In2GaAsSb2 (space group I-4m2), neutral Ga-on-Sb antisite, 30-atom cell, from the pure elements by LDA (remark: doubtful: it includes the strain energy of another functional's geometry) → E_f 1.33 eV
SrCaZnS3 (space group #63) by B3PW91 → median of the energy distribution of optical transitions 7.749 eV
Ca3In12Sn (space group #123), Mg dopant on an In site (site 3 of 5), substituted fraction x = 1/24 by PBEsol → substitution energy E_sub 0.13 eV
CoAuSn4 (space group R-3m) by SevenNet-0 (machine-learned potential) → bulk elastic modulus 72 GPa
WReS4 (space group #8), sheet, 1-layer slab by MS-PBEl → electronic DOS in a window of about ±0.2 eV centered on the Fermi energy 0.518 states/eV per atom
Sc2PtPd (space group P4/mmm), neutral Pd-on-Pt antisite, 32-atom cell by r2SCAN+SOC → electronic DOS in a window of about ±0.4 eV centered on the Fermi energy 0.598 states/eV per atom
TiCoSi (space group #189), Cd dopant on a Si site (next to 3 Co and 6 Ti), substituted fraction x = 1/9 by SOGGA11 (remark: doubtful: it includes the strain energy of another functional's geometry) → substitution energy E_sub 3.35 eV
Ga6P5Sb (space group #156) by r2SCAN0 → calculated widest gap in the density of states around EF 1.224 eV, calculated E_LUMO − E_HOMO 1.224 eV
Ti2AlN (space group P63/mmc), Li substituting for Al, 1 in 8 by HSE06 → substitution energy E_sub 1.69 eV
ScGa2AlN4 (space group Pm) by LDA → volume 11.6 Å^3/atom
Hf2Mo2C3(110) surface (space group #12), 9.0 Å thick film by r²SCAN → specific surface energy 2.94 J/m2
ScNi2P2(100) surface (space group #139), 5.6 Å thick film by vdW-DF (remark: doubtful: it includes the strain energy of another functional's geometry) → specific surface energy 1.50 J/m2
RhSnTe (space group P21/c), (110) surface, 8.8 Å film by r2SCAN+rVV10 → electron affinity 4.82 eV
Fr2Te3(110) surface (space group #36), 6.9 Å thick film by PBEsol → specific surface energy 0.16 J/m2
In (space group P4132), (001) surface, 6.0 Å film by r2SCAN+rVV10 (remark: doubtful) → electronic DOS in a window of about ±0.2 eV centered on the Fermi energy 0.406 states/eV per atom
Cr3Ir (space group Pm-3n) by r2SCAN+SOC → electronic DOS in a window of about ±0.4 eV centered on the Fermi energy 1.295 states/eV per atom